Computed values

PBEsol + non-self-consistent spin-orbit coupling on rescaled r2SCAN geometries gives a freestanding (110) thin film (t = 0.42 nm) of AuAl₂ intermetallic (Fm-3m, No. 225) (2-atomic-layer film with current flowing along [001] at 300 K) (remark: not checked against measurements) a ballistic conductance per unit width for a Fermi level shift of -0.2 eV of 3.89 G₀/nm, a ballistic conductance per unit width for a Fermi level shift of -0.1 eV of 3.49 G₀/nm, a ballistic conductance per unit width for a Fermi level shift of +0.1 eV of 3.46 G₀/nm and a ballistic conductance per unit width for a Fermi level shift of +0.2 eV of 3.91 G₀/nm.
BEEF-vdW on rev-vdW-DF2 geometries predicts that an ordered monolayer of the carboxylic acid C7H5F9O2 (R-COOH → RCOO* + H*, R = 1H,1H,2H,2H-perfluorohexyl, H* on a surface anion) on bare anatase TiO2(101) (2.07 molecules per nm², 2 per cell) (remark: not checked against measurements) has an energy change per molecule on reaction of the gas with the uncoated surface (negative if energy is released) of -1.39 eV.